{"compound": "AlH(N(CH3)2)* → Al(N(CH3)2)* + H* on the Al/Ir-terminated IrAl(110) surface", "method": "harmonic transition-state theory on r2SCAN+rVV10//rev-vdW-DF2", "remark": "the same calculation in rev-vdW-DF2 missed its lab check on barriers", "log10(k_rev/s⁻¹) at 300 °C, per site at unit coverages": 11.0}
{"compound": "the reaction MoO2(HBr)N* → MoO2N* + HBr* on Mo/N-terminated β-Mo2N(001)", "method": "harmonic transition-state theory on optB88-vdW//rev-vdW-DF2", "remark": "the same calculation in rev-vdW-DF2 missed its lab check on barriers; only an estimate, as no saddle converged; a reactant or product has no intact minimum", "log10(k_rev/s⁻¹) at 300 °C, per site at unit coverages": 10.8}
{"compound": "*Ir(CH2CHCH2)(CO)3 + *O → *Ir(CO)3 + *CH2CH(CH2)O on Ir(111)", "method": "harmonic transition-state theory on rev-vdW-DF2", "remark": "this method missed its lab check on barriers; the saddle is only one stage's, and another may be higher; the barrier may be far too high, as the path may not begin at the reactant's lowest pose; DFT didn't follow the whole path", "log10(k_rev/s⁻¹) at 300 °C, per site at unit coverages": -9.9}
{"compound": "the reaction MoHO2I* → MoO2I* + H* on Mo(110)", "method": "harmonic transition-state theory on RPBE//rev-vdW-DF2", "remark": "a bond is so stretched that an adsorbate may be little more than its pieces", "log10(k_rev/s⁻¹) at 300 °C, per site at unit coverages": 8.0}
{"compound": "dissociation of adsorbed CH3C(CH3)O into adsorbed CH3CCH3 and adsorbed O on the Si-terminated (021) surface of C49-TiSi2 (indexed with a < c < b)", "method": "harmonic transition-state theory on RPBE//rev-vdW-DF2", "log10(k_rev/s⁻¹) at 300 °C, per site at unit coverages": 5.7, "base-10 logarithm of the reactive sticking coefficient at 300 °C": -5.5}
{"compound": "*NH3 + *F → *NH2 + *HF on Rh(111)", "method": "harmonic transition-state theory on rev-vdW-DF2", "remark": "this method missed its lab check on barriers", "log10(k_rev/s⁻¹) at 300 °C, per site at unit coverages": 8.7}
{"compound": "reaction H2* → 2 H* on Ru(0001) precovered with 1.9 PhEt per nm²", "system": "1.59 nm² cell, PhEt: ethylbenzene", "method": "harmonic transition-state theory on rev-vdW-DF2", "remark": "this method missed its lab check on clean surfaces' barriers", "log10(k_rev/s⁻¹) at 300 °C, per site at unit coverages": 7.0, "log10 of the reactive sticking probability at 300 °C, assuming no blocking by the layer": 0.0}
{"compound": "AlI2* → AlI* + I* on the Al-terminated Al3Ta(110) surface", "method": "harmonic transition-state theory on rev-vdW-DF2", "remark": "this method missed its lab check on barriers; the surface itself rearranges", "log10(k_rev/s⁻¹) at 300 °C, per site at unit coverages": 12.8}
{"compound": "the reaction CH2NH2* → CH2* + NH2* on Si-terminated hexagonal MoSi2(10-11)", "method": "harmonic transition-state theory on optB88-vdW//rev-vdW-DF2", "remark": "the same calculation in rev-vdW-DF2 missed its lab check on barriers", "log10(k_rev/s⁻¹) at 300 °C, per site at unit coverages": -6.3}
{"compound": "TiBr4_ad → TiBr3_ad + Br_ad on Al-terminated γ-TiAl (110)", "method": "harmonic transition-state theory on r2SCAN+rVV10//rev-vdW-DF2", "remark": "the same calculation in rev-vdW-DF2 missed its lab check on barriers; the energy of spin polarization is rev-vdW-DF2's; the slab's lower magnetic state isn't used", "log10(k_rev/s⁻¹) at 300 °C, per site at unit coverages": 11.2}
{"compound": "the reaction Ti(CH3CH(CH2)CH3)I3* + H* → TiI3* + CH3CH(CH3)CH3* on Al-terminated Al3Ti(110)", "method": "harmonic transition-state theory on r2SCAN+rVV10//rev-vdW-DF2", "remark": "the same calculation in rev-vdW-DF2 missed its lab check on barriers; the path may rise further; only an estimate, as no saddle converged", "log10(k_rev/s⁻¹) at 300 °C, per site at unit coverages": -0.4}
{"compound": "reaction of the adsorbed tetramethylethylenediamine complex Co(tmeda)Cl2 with adsorbed Al(CH3)3 to yield the adsorbates Co(tmeda)Cl and Al(CH3)3Cl on CoAl(110) terminated by aluminum and cobalt", "system": "tmeda: tetramethylethylenediamine", "method": "harmonic transition-state theory on RPBE//rev-vdW-DF2", "remark": "the program warned about an electronic state; only an estimate, as no saddle converged; further bonds break past the saddle", "log10(k_rev/s⁻¹) at 300 °C, per site at unit coverages": -14.4}
{"compound": "dissociation of adsorbed AlH2(CH3) into adsorbed AlH(CH3) and H on the Al/Ni-terminated NiAl(110) surface", "method": "harmonic transition-state theory on rev-vdW-DF2", "remark": "this method missed its lab check on barriers", "log10(k_rev/s⁻¹) at 300 °C, per site at unit coverages": 10.4, "base-10 logarithm of the reactive sticking coefficient at 300 °C": 0.0}
{"compound": "SiIN(C(CH3)(NCH(CH3)2))(CH(CH3)2)* → iPr-amd* + SiI* on the Ni-terminated δ-Ni2Si(100) surface (axes b < a < c)", "system": "iPr-amd: N,N'-diisopropylacetamidinate", "method": "harmonic transition-state theory on RPBE//rev-vdW-DF2", "remark": "a bond is so stretched that an adsorbate may be little more than its pieces; the surface itself rearranges; the barrier may be too low, as DFT didn't follow the whole path", "log10(k_rev/s⁻¹) at 300 °C, per site at unit coverages": 6.6}
{"compound": "the reaction SiH3OC(CH3)(CHC(CH3)(O))* → acac* + SiH3* on Sc/Si-terminated ScSi(010) (axes c < a < b)", "system": "acac: acetylacetonate", "method": "harmonic transition-state theory on RPBE//rev-vdW-DF2", "remark": "the program warned about an electronic state; it probably has a faster way to split", "log10(k_rev/s⁻¹) at 300 °C, per site at unit coverages": 3.2, "base-10 logarithm of the reactive sticking coefficient at 300 °C": 0.0}